Br8Ca3Na2 [C2/m, No. 12]
functional: r2SCAN+rVV10
electron density-of-states effective mass: 0.39 m_e
CB effective density of states at 300 K: 6.2e+18 per cm³
CB1–CB2 separation: 0.09 eV
hole effective mass m_h*: 3.3 m_e
DOS effective mass m*_DOS (holes): 4.6 m_e
effective DOS N_v (T = 300 K): 2.5e+20 per cm³